{"compound": "TiWO4", "space_group": "P2/c", "method": "r2SCAN meta-GGA", "energy of formation [eV/atom]": -2.63}
{"compound": "Cu5(BO3)Se", "space_group": "P21/c", "method": "r²SCAN+rVV10", "energy of formation [eV/atom]": -0.81}
{"compound": "Cr2GeB", "space_group": "P63/mmc", "method": "r2SCAN meta-GGA", "energy of formation [eV/atom]": 0.03}
{"compound": "Mo2Sb3P2", "space_group": "Pmm2", "method": "r²SCAN+rVV10", "energy of formation [eV/atom]": -0.30}